DFT results

## Mo3WS8 (Imm2)
rVV10 results
remark: doubtful
electron effective mass: 0.66 m_e

## Zr8Pt4Zn3Hg (Immm)
r²SCAN results
formation energy: -0.60 eV/atom

## C10H12N4O5Se (P1)
HSE06+D3 results
computed smallest direct gap: 4.196 eV

## Mg4La4CdHg3In4 (P-43m), on the lattice of Mg4La4Zn3CdIn4
PBEsol results
bulk modulus: 69 GPa

## LaOBr (P4/nmm)
r2SCAN+D3(BJ) results
electron effective mass: 0.73 m_e

## scheelite-type CaMoO4
rMS-RPBEl results
remark: doubtful: it includes the strain energy of another functional's geometry
formation energy: -2.39 eV/atom
observed: formation enthalpy -1541.4 kJ/mol (single crystal, 298 K)

## Ba4ZrAgO8 (Cmmm)
r²SCAN results
volume: 16.5 Å³/atom

## VTe5 (Cmcm)
BEEF-vdW results
density of states within about 0.4 eV of the Fermi level: 0.357 states/eV per atom
spin polarisation near the Fermi level: 44.30 %
largest spin moment on one atom: 1.275 μB

## B2Br3I3 (Pm), at 4 GPa
HSE06+D3 results
computed band gap: 3.35 eV

## Sn3TeSeS4, nanosheet
r²SCAN results
remark: doubtful
electron effective mass: 0.35 m_e

## Sc2Si4O11 (P-1), -1.6% uniaxial deformation along [100]
GW (G0W0@HSE06) results
computed smallest direct gap: 7.651 eV

## FrTlMnF5 (Pmmm)
Hartree-Fock results
bulk modulus: 19 GPa

## Na2UF8 (I4/mmm)
HSE06 results
computed smallest direct gap: 4.883 eV
hole mass (harmonic mean over directions): 4.234 m_e

## Ta5CoRu5Pt (Imm2)
vdW-DF results
density of states within about 0.4 eV of the Fermi level: 0.785 states/eV per atom

## Zr2Pt3 (Cmcm)
PET-MAD-S 1.6 (machine-learned potential) results
bulk modulus: 133 GPa

## In2AlAs3 (I4/mmm)
TM results
computed band gap: 0.00 eV

## NaMnO2 (P2/c)
PBEsol+DMFT results
largest lasting moment of a d shell in the paramagnet: 3.888 μB
largest instantaneous moment of a d shell: 3.968 μB

## CrFe2Rh (I4/mmm)
PBEsol results
remark: doubtful
magnetic moment: 0.59 μB/atom

## VAs2 (I4/mmm)
PET-OMat-S (machine-learned potential) results
volume: 15.5 Å³/atom

## CB4Cl6O (R3m), +1.5% shear deformation between [11-20] and [0001]
rVV10 results
remark: doubtful: the result may have an error that comes from the set-up or the analysis
hole mass (harmonic mean over directions): 5.545 m_e

## VSnPtS6 (Cm)
vdW-DF-cx results
magnetic moment: 0.11 μB/atom

## LaPt (P6_3/mmc)
HSE12s+SOC results
density of states within about 0.2 eV of the Fermi level: 0.449 states/eV per atom
mean Fermi velocity: 5.638 10⁵ m/s

## MnPt14Sn (P4/mmm)
r²SCAN results
volume: 15.5 Å³/atom

## Cu2TiSe2Te (Imm2), biaxially strained by -3% in the (001) plane
HSE06 results
longest distance from Cu to its first shell of neighbours: 2.645 Å
strain normal to the (001) plane: 3.895 %